With PBEsol, we obtain for niobium tungsten telluride (NbWTe4) [P-3m1, no. 164] (remark: doubtful) a mean density of states in a window of roughly ±0.4 eV centred on EF of 0.453 states/eV per atom.
With PBEsol, we obtain for kagome FeGe (ferromagnetic (0001) planes stacked antiferromagnetically) a mean density of states in a window of roughly ±0.4 eV centred on EF of 0.804 states/eV per atom and a maximum atom-resolved spin moment of 1.471 Bohr magnetons. In the lab, FeGe (hexagonal, P6/mmm) shows an ordered moment of 1.7 μB (for Fe, neutron diffraction).
With PBE+D3(BJ), we obtain for tungsten molybdenum rhenium selenide (W2MoReSe8) [P3m1, no. 156] (pressure: 2 GPa) a mean density of states in a window of roughly ±0.4 eV centred on EF of 0.249 states/eV per atom and a maximum atom-resolved spin moment of 0.000 Bohr magnetons.
With PBEsol, we obtain for lead hafnium titanium selenide (Pb3HfTi2Se9) [Cmmm, no. 65] a mean density of states in a window of roughly ±0.4 eV centred on EF of 0.360 states/eV per atom.
Calculations on ruthenium cobalt palladium silicide (Ru2CoPdSi8) [R3m, no. 160] with PW91 yield a mean density of states in a window of roughly ±0.4 eV centred on EF of 0.365 states/eV per atom.
With optB86b-vdW, we obtain for tungsten molybdenum rhenium selenide (WMo2ReSe8) [Pmm2, no. 25] ((010) plane strained biaxially by +1%) a mean density of states in a window of roughly ±0.4 eV centred on EF of 0.235 states/eV per atom.
With r2SCAN, we obtain for niobium tungsten molybdenum carbide (NbW2Mo3C6) [P3m1, no. 156] (+4.5% strain applied along the [11-20] axis) a mean density of states in a window of roughly ±0.4 eV centred on EF of 0.270 states/eV per atom, an energy relative to the unstrained structure of 29.98 meV per atom and a stress along the uniaxial loading direction (positive for tension) of 20.19 GPa.
With r²SCAN+D3(BJ), we obtain for ordered NbW0.5Mo0.5Se4 [Pmm2, no. 25] (-2.25% strain applied along the [001] axis) (remark: doubtful: the average over energy may be far from the value at the Fermi level itself, and can even change the other way) a mean density of states in a window of roughly ±0.4 eV centred on EF of 0.432 states/eV per atom.